PET-OMat-S (machine-learned potential) gives CoAuAl (F-43m) (remark: not the ground state; without LO-TO splitting) a top zone-centre optical mode of 238 cm-1.